Simulation summary

When Pt(MeCp)(CH3)3 adsorbed on Pt(111) is calculated with rev-vdW-DF2 (remark: this method missed its lab check), the binding energy to the surface (negative if bound) is -1.46 eV and the formation energy w.r.t. Pt(s) + CH4(g) + H2(g) is 8.32 eV. Measurements on O9V5 (P-1) find a formation enthalpy of -3380.4 kJ/mol (298 K). We ran optB88-vdW//rev-vdW-DF2 on Magnéli phase O9V5 (remark: not checked against measurements; open d shells are described poorly without a U) and found that its enthalpy of formation is -2.61 eV/atom.